Calculated properties

DFT (LDA) run on BaBr₆KRbSr in R3, No. 146 (remark: doubtful: it relaxed to a cell whose proportions differ from the given one's by over 8%) finished: CBM effective mass = 0.38 m_e
DFT-PBEsol run on AsIn₄PSb₂ in R3m, No. 160, at a pressure of 1.5 GPa (remark: without LO-TO splitting) finished: highest-frequency Γ mode without LO–TO splitting = 300 1/cm
DFT (LDA) run on Cu₅SeZn in P4/mmm, No. 123 finished: theoretical electronic band gap = 0.00 eV
DFT-r2SCAN run on AlAsGa₃P₂Sb in Pmm2, No. 25 finished: E_f = -0.44 eV atom⁻¹
DFT-PBEsol run on K2NiF4-type F₄Rb₂Zn finished: theoretical Eg^dir = 5.494 eV
PBEsol+D3(BJ) run on wurtzite SeZn, (10-10) plane strained biaxially by -4.5% finished: static dielectric constant = 9.4 [experimental value: unstrained SeZn (F-43m): static permittivity 8.7]
DFT-PBEsol run on Al₂Nb in P6/mmm, No. 191 finished: mean atomic volume = 16.0 Å^3/atom
PET-OMAD-S+D3(BJ) (machine-learned potential) run on LiNa₂RbS₂ in P4mm, No. 99 finished: E_f = -1.09 eV atom⁻¹